Calculated properties

1. InGaZnO4 in the amorphous phase, O atom (bonded to 1 In, 1 Ga and 1 Zn at 1.81 to 2.21 Å), quenched, defect-free, sample ID 4: r²SCAN with semicore states (remark: such values missed their lab check; a learned potential made the glass) quadrupole coupling C_Q of ¹⁷O 4.49 MHz